First-principles data

hybrid DFT (HSE06) gives the point defect Fe_Si in 4H-silicon carbide (4H polytype, charge -1, spin 5/2, on the hexagonal site of Si, about C3v symmetry, nucleus: C with 4 Si at 1.87 to 1.89 Å, 4.77 Å from the atom with the most spin, mean of 6 alike) a ¹³C hyperfine A-tensor eigenvalue closest to zero of 1.25 MHz, an A(¹³C) principal value (second largest in magnitude) of 1.27 MHz, an A(¹³C) principal value (largest in magnitude) of 2.66 MHz and a core contribution to A_iso(¹³C) of -0.31 MHz.